DFT results

Q: What does LDA+SOC give for the neutral Zn vacancy in ZnIr2Hf [Fm-3m] (32-atom supercell) (remark: doubtful)?
A: The density of electronic states g(E) within roughly 0.4 eV on either side of the Fermi level is 0.283 states/eV per atom.